formula	space group	method	Fröhlich parameter max(αe, αh)
half-Heusler LiMgP	-	PBEsol's bands and phonons, by Fröhlich's formula	0.8
BiTeI	P3m1	PBEsol's bands and phonons, by Fröhlich's formula	1.5
CsCl-type cesium iodide	Pm-3m	PBEsol's bands and phonons, by Fröhlich's formula	6.6